{"formula": "cubic Cu6MgO8", "sg": "Fm-3m", "case": "point defect Vac_O^{0}, 30-atom simulation cell, with respect to the elemental phases", "xc": "HSE06", "remark": "doubtful: it includes the strain energy of another functional's geometry", "formation energy [eV]": 1.15}
{"formula": "trigonal FeRaLiF6", "sg": "P312", "xc": "PBEsol", "elastic constant C44 [GPa]": 27.97, "largest spin moment on one atom [μB]": 4.037, "Poisson's ratio (Hill average)": 0.319, "longitudinal speed of sound in a polycrystal [km/s]": 3.891, "transverse speed of sound in a polycrystal [km/s]": 2.005, "elastic Debye temperature [K]": 269.6}
{"formula": "trigonal In2CuNi2(11-20) surface", "sg": "P3m1", "case": "4.2-Å-thick slab", "xc": "LDA", "remark": "doubtful: it includes the strain energy of another functional's geometry", "surface energy [J/m²]": 1.29}
{"formula": "KAlTi2O6", "sg": "C2/c", "case": "(110) surface, 13.5 Å film", "xc": "PBEsol", "electron affinity [eV]": 2.22}
{"formula": "NiSn2F6", "case": "point defect Pt_Ni in a sheet, 1 out of 4", "xc": "HSE12", "remark": "doubtful", "electron affinity [eV]": 3.70}
{"formula": "rhombohedral Al3Ga4P7", "sg": "R3", "case": "point defect O_P (site 3 of 3), 1 out of 21", "xc": "r²SCAN", "theoretical widest gap near the Fermi level [eV]": 1.175, "theoretical gap between filled and empty levels [eV]": 0.000}
{"formula": "tetragonal NiMgSi3", "sg": "I4mm", "case": "point defect Vac_Si^{0} (5-fold site), 25-atom supercell", "xc": "r²SCAN", "density of states within about 0.4 eV of the Fermi level [states/eV per atom]": 0.337}
{"formula": "rhombohedral Al3InAs3Sb", "sg": "R3m", "case": "point defect As_i^{0}, 32-atom simulation cell, with respect to the elemental phases", "xc": "optB88-vdW", "remark": "doubtful: it includes the strain energy of another functional's geometry", "formation energy [eV]": 3.26}
{"formula": "Sc4N2Te3", "sg": "Pnma", "xc": "LAK", "theoretical widest gap near the Fermi level [eV]": 1.413, "theoretical gap between filled and empty levels [eV]": 1.413}
{"formula": "Sn2Si3C2Ge3", "sg": "C2", "case": "In substituting for Sn, 1 in 6", "xc": "PBEsol", "substitution energy [eV]": 0.35}
{"formula": "monoclinic BiTi3", "sg": "C2", "case": "point defect Ti_i^{0}, 32-atom supercell", "xc": "HISS", "density of states within about 0.4 eV of the Fermi level [states/eV per atom]": 0.562}
{"formula": "Ni2AuInSb", "sg": "P3m1", "xc": "PBEsol", "formation energy [eV per atom]": -0.19}
{"formula": "hexagonal PtCaAs", "sg": "P-6m2", "xc": "r²SCAN+rVV10", "density of states within about 0.2 eV of the Fermi level [states/eV per atom]": 0.433, "mean Fermi velocity [10⁵ m/s]": 6.425}
{"formula": "Cs2NbBr2I4", "sg": "C2/m", "case": "(001) surface, 13.1 Å film", "xc": "PBEsol", "theoretical band gap [eV]": 0.00}
{"formula": "hexagonal Nb2SiC", "sg": "P6_3/mmc", "xc": "MS0", "density of states within about 0.4 eV of the Fermi level [states/eV per atom]": 0.362}
{"formula": "La4N2O", "sg": "R-3m", "xc": "vdW-DF-cx", "remark": "doubtful: it includes the strain energy of another functional's geometry", "formation energy [eV per atom]": -1.87}
{"formula": "hexagonal Rh3Ti(10-11) surface", "sg": "P6_3/mmc", "case": "9.5-Å-thick slab", "xc": "PBEsol", "surface energy [J/m²]": 2.76}
{"formula": "Sr2Ca2Bi2S", "sg": "I4/mmm", "case": "(100) surface, 5.2 Å film", "xc": "r²SCAN", "electron affinity [eV]": 2.06}
{"formula": "monoclinic Au2Ca3Sr4(0 1 0) surface", "sg": "C2/m", "case": "6.2-Å-thick slab", "xc": "BEEF-vdW", "remark": "doubtful: it includes the strain energy of another functional's geometry", "surface energy [J/m²]": 0.51}
{"formula": "V3WMn4", "sg": "Pmmm", "case": "neutral Mn-on-V antisite (8-fold site), 32-atom cell", "xc": "r²SCAN", "remark": "doubtful", "mean outward shift of the defect site's first shell of neighbours [Å]": 0.049, "largest shift of a host atom [Å]": 0.052}
{"formula": "orthorhombic SnInAg2Au", "sg": "Fmm2", "xc": "PET-OMat-S (machine-learned potential)", "remark": "doubtful: the cell and its end members may not have kept one structure", "energy of mixing from AuAg2In2 and AuAg2Sn2 in the I4mm structure [meV/atom]": 11.81}
{"formula": "phi-AgIn2", "sg": "I4/mcm", "case": "Al substituting for Ag, 1 in 8", "xc": "PBEsol", "density of states within about 0.4 eV of the Fermi level [states/eV per atom]": 0.366}
{"formula": "rhombohedral Y2CBr2", "sg": "R-3m", "xc": "PET-OMAD-S+D3(BJ) (machine-learned potential)", "volume [Å³ per atom]": 21.9}
{"formula": "tetragonal AgCrTi2(1 1 0) surface", "sg": "P4/mmm", "case": "4.3-Å-thick slab", "xc": "MS0", "work function [eV]": 4.03}